| compound | space group | case | method | result | experiment |
|---|---|---|---|---|---|
| SrGe₂SiS₅ | Cm | - | HSE06@PBE | theoretical band-gap energy 1.51 eV | - |
| Cd₂Mg₂Se₃Te | P3m1 | under biaxial strain of +3.6% in the (0001) plane | PBE | energy relative to the unstrained structure 16.33 meV/atom; direction-averaged in-plane stress σip (positive for tension) 2.322 GPa | - |
| AlGa₂NSb₂ | P3m1 | - | PET-OMat-S (machine-learned potential) | lowest ω_opt(Γ) (< 0 if imaginary) 20.55 cm^-1 | - |
| rock-salt InN | - | lattice fixed to that of HfN | PBE | theoretical band-gap energy 0.82 eV | unstrained InN (P63mc): band gap = 0.7 eV (approximate) |